Simulation summary

DFT-r2SCAN run on Ga2O3 with an amorphous structure, Ga atom (bonded to 4 O; 3.41 Å from the defect) at an O vacancy (charge 0; the missing O was bonded to 3 Ga; nearest metals Ga at 1.4 Å, Ga at 1.5 Å, Ga at 2.8 Å, Ga at 3.2 Å and Ga at 3.3 Å) (remark: such values missed their lab check; a learned potential made the glass) finished: ⁷¹Ga NMR quadrupolar coupling parameter C_Q = 10.5 MHz, EFG tensor asymmetry = 0.71
r2SCAN with semicore states run on amorphous In-Ga-Zn-O (In:Ga:Zn = 3:2:1), Ga atom (bonded to 4 O at 1.85 to 1.88 Å), pristine, quenched model 6 (remark: such values missed their lab check; a learned potential made the glass) finished: ⁷¹Ga NMR quadrupolar coupling parameter C_Q = 12.3 MHz
HSE06 on r2SCAN geometries run on amorphous In-Ga-Zn-O (In:Ga:Zn = 2:3:1), Ga atom (bonded to 4 O; 3.49 Å from the defect) at an O vacancy holding one H (charge -1; as H on metal; the missing O was bonded to 2 In and 2 Ga; nearest metals Ga at 1.8 Å, In at 2.4 Å, Ga at 2.5 Å, In at 3.1 Å and In at 3.3 Å) (remark: such values missed their lab check; a learned potential made the glass; it may ionize in a larger cell; metals trap two of the electrons, and in HSE06 such forms are almost never as stable as charge +1) finished: ⁷¹Ga NMR quadrupolar coupling parameter C_Q = 13.5 MHz
LAK on r2SCAN geometries run on amorphous Ga-Zn-O with Ga:Zn = 2:1, Ga atom (bonded to 4 O; 3.54 Å from the defect) at an O vacancy with one H 3.4 Å away (charge +1; as H on metal; the missing O was bonded to 2 Ga and 1 Zn; the metals nearest to the vacant site are Ga at 1.7 Å, Ga at 2.0 Å, Zn at 2.1 Å, Ga at 3.3 Å and Zn at 3.4 Å) (remark: such values missed their lab check; a learned potential made the glass) finished: ⁷¹Ga NMR quadrupolar coupling parameter C_Q = -21.0 MHz